| compound | symmetry | functional | remark | alloy formation enthalpy from the R-3m parent compounds AuAlSe2 and AuGaSe2 [meV/atom] |
|---|---|---|---|---|
| Au3Al2GaSe6 | C2/m, monoclinic | HSE06 | doubtful: it includes the strain energy of another functional's geometry | 1.033 |